{"compound": "InAuAs₂", "space_group": "C2/m", "system": "biaxially strained by +1.6% in the (001) plane, cell otherwise fixed", "method": "PBEsol", "density of states within about 0.2 eV of the Fermi level [states/eV per atom]": 0.251, "mean Fermi velocity [10⁵ m/s]": 8.871, "energy relative to the unstrained cell [meV/atom]": 5.285, "mean in-plane stress, positive in tension [GPa]": 2.571}
{"compound": "BaMoV₂O₈", "space_group": "P3̄m1", "method": "r²SCAN", "remark": "doubtful: two programs disagree under PBEsol", "reflectance at 589 nm [%]": 14.09, "extinction coefficient at 589 nm": 0.798, "extinction coefficient at 193 nm": 0.914}